DFT results

Task: estimate the r2SCAN meta-GGA result for monoclinic Li2SnO3 in C2/c.
Answer: density-of-states mass of conduction electrons 0.45 m0, effective conduction band density of states (300 K) 7.7e+18 cm^-3, splitting between the lowest and second-lowest conduction bands 0.95 eV, hole mass 3.0 m0, valence band DOS mass 12 m0 and VB effective density of states at 300 K 1.1e+21 cm^-3

Task: estimate the r²SCAN+U result for rhombohedral SrCoS2O8 in R-3.
Answer: density-of-states mass of conduction electrons 32 m0, effective conduction band density of states (300 K) 4.5e+21 cm^-3, ΔE to next CB (same spin) 1.01 eV, separation between the spin-up and spin-down conduction band minima 2.01 eV, hole mass 6.6 m0 and valence band DOS mass 10 m0